Al2 C1 Ce2 Ru2 (C2/m), ε_[100] = -1%, uniaxial | PBEsol | average volume per atom: 18.2 Å3/atom
InGaNSb (P3m1), at 6 GPa | MACE-MPA-0 (machine-learned potential) | average volume per atom: 19.0 Å3/atom
Al2 Mo2 Ti1 (P4/mbm) | MS-PBEl (remark: doubtful: it includes the strain energy of another functional's geometry) | ΔE_f: -0.22 eV atom⁻¹
Na1 Sb1 (P2_1/c) | PBEsol | orientationally averaged effective hole mass (harmonic average): 0.640 m_e